DFT results

Compound; Case; Method; Remark; Transition level above valence band of amorphous La2O3 (+1/0) [eV]; Transition level above valence band of amorphous La2O3 (0/-1) [eV]
V_O + H near the interface of a-La2O3 on a-SiO2; 6.0 Å into the a-SiO2 from interface 1; HSE06; "one site in one model; includes a wider rearrangement of the stack; this method missed its lab check"; 2.68; 3.43